According to optB88-vdW//rev-vdW-DF2, IrCl3 on O-precovered Ir(111) (9.7 O/nm²) (cell cross-section 1.03 nm^2) (remark: the same calculation in rev-vdW-DF2 missed its lab check on clean surfaces; the layer rearranges into a higher form than its reference, and a lower one may exist; it may split as it lands; the search may have missed a lower arrangement of the layer) has an adsorption energy penalty vs. the clean surface (positive = weaker binding) of 1.93 eV.
According to rev-vdW-DF2, CHOH on Ru(0001) with 1.3 chd nm⁻² preadsorbed (1.59 nm² cell, chd: 1,3-cyclohexadiene) (remark: this method missed its lab check on clean surfaces; an adsorbed state may be short-lived; the search may have missed a lower arrangement of the layer; the clean surface's cell may differ in width) has an adsorption energy penalty vs. the clean surface (positive = weaker binding) of 0.02 eV.
At the RPBE//rev-vdW-DF2 level, chd adsorbed on Mo(110) precovered with 1.1 PhMe per nm² (1.75 nm² cell, chd: 1,3-cyclohexadiene) (remark: the same calculation in rev-vdW-DF2 missed its lab check on clean surfaces; the clean surface's cell may differ in width) shows an adsorption energy penalty vs. the clean surface (positive = weaker binding) of 0.29 eV.